[rev-vdW-DF2] bare Pt(111) surface, ordered monolayer of the carboxylic acid C13H10O2 (R-COOH → RCOO* + ½ H2, R = biphenyl-4-yl), grafting density 5 molecules/nm², 2 per simulation cell (remark: not checked against measurements): per-molecule reaction energy ΔE_r (from the uncoated surface and gaseous reactant, ΔE_r < 0 favorable) = -0.89 eV, area-normalised energy of reaction between the uncoated substrate and the vapour (negative when exothermic) = -4.5 eV/nm², work function of the bare surface = 5.99 eV